{"compound": "otherwise hydrogen-terminated Ge(110) surface", "system": "reaction H2S(g) → SH* + H* (dissociative adsorption) at two bonded surface atoms (bare Ge and bare Ge), slab model with a 1.36 nm² lateral cell", "method": "r2SCAN+rVV10", "S-Ge distance at the transition state (a bond that the reaction forms) [Å]": 2.41, "H-Ge distance at the transition state (a bond that the reaction forms) [Å]": 1.90, "S-H distance at the transition state (a bond that the reaction breaks) [Å]": 1.65, "lower bound on the transition state's imaginary frequency [cm-1]": 817}